Calculated properties

Sn diffusion along the Cu(111)/O-terminated α-quartz SiO2(0001) coincidence interface, matched at 4:1 surface cells, rotated by 0°, SiO2 strained by 2.8% and 2.8%
functional: r2SCAN
remark: this method missed its lab check; an idealized interface
energy of the substitutional Sn above the most stable state of Sn there: 0.17 eV
energy of the pair of substitutional Sn and a vacancy on Cu sites above the most stable state of Sn there: 0.00 eV
energy of the Sn interstitial or interstitialcy above the most stable state of Sn there: 0.19 eV

[VO(C3H2O4)(H2O)3](aq), distorted octahedral, doublet, ligand bound by 2 carboxyl O; ligand, in any protonation state: malonate
functional: ωB97M-V/SMD//B3LYP-D4 with no outer waters
lowest Wiberg bond order from V to the ligand's carboxyl O: 0.48
highest Wiberg bond order from V to the ligand's carboxyl O: 0.49
Wiberg bond order from V to oxo: 2.07
lowest Wiberg bond order from V to water: 0.14
highest Wiberg bond order from V to water: 0.29

6-atom tantalum cluster supported on β-Si3N4(10-10) bearing 4.5 NH2 and 4.5 NH per square nanometre, unreacted with the surface
functional: HSE06+D3(BJ)//r²SCAN+rVV10
remark: the same calculation in r2SCAN+rVV10 missed its lab check; rests on an intact structure that is metastable against reacting with the surface; the flat form isn't level
energy of the heaped or upright form less the flat-lying form: -4.87 eV

amorphous multicomponent oxide with In, Ga and Zn cations in a mole ratio of 1:1:2, O atom (bonded to 1 Ga and 2 Zn; 3.21 Å from the defect) at interstitial H (charge -1; as H on metal; nearest metals Ga at 1.6 Å, In at 2.2 Å, Zn at 2.6 Å, Zn at 2.7 Å and Ga at 3.6 Å)
functional: LAK on r²SCAN geometries
remark: such values missed their lab check; a learned potential made the glass; usually not the lowest form at this charge; includes a lasting rearrangement of the glass
quadrupole coupling C_Q of ¹⁷O: 4.24 MHz

SiO2 (amorphous, dried, strained and exposed Si, free OH: 1.4/nm²), C atom (bonded to 3 H and C; one of 6 alike) of intact adsorbed SiH2(NHtBu)2, coverage 0.69 per nm²
functional: r²SCAN ΔSCF on r²SCAN+rVV10 geometries
remark: its lab check passed, but had no case like this; one small patch, and a learned potential made the glass; the surface is metastable, as it has a lower form
core-level C 1s binding energy (from the vacuum level of the adsorbate-free surface, calibrated to one measured line): 290.83 eV

amorphous InZnO_x (In/Zn = 5/1), O atom (bonded to 2 In and 2 Zn at 1.93 to 2.16 Å), defect-free, quenched sample 7
functional: r²SCAN with semicore states
remark: such values missed their lab check; a learned potential made the glass
quadrupole coupling C_Q of ¹⁷O: 1.07 MHz

amorphous In-Ga oxide (In:Ga = 3:1), In atom (bonded to 5 O; 3.44 Å from the defect) at interstitial H (charge +1; as a hydroxyl; nearest metals In at 2.5 Å, In at 2.7 Å, In at 2.9 Å, In at 3.2 Å and In at 3.3 Å)
functional: r2SCAN
remark: not checked against measurements; a learned potential made the glass; without the cell's charged background, about 0.2 eV higher per unit of positive charge; with the core hole its sign may differ
initial-state In 1s binding-energy shift (relative to its element's mean in the defect-free film): -0.15 eV
initial-state In 1s binding-energy shift (relative to the same atom without the defect): 0.02 eV

Al(Me-amd)I adsorbed on Al-terminated Ni2Al3(10-11), Me-amd: N,N'-dimethylacetamidinate
functional: optB88-vdW//rev-vdW-DF2
remark: the same calculation in rev-vdW-DF2 missed its lab check
formation energy (against Al(s), CH4(g), NH3(g), HI(g) and H2(g)): -0.44 eV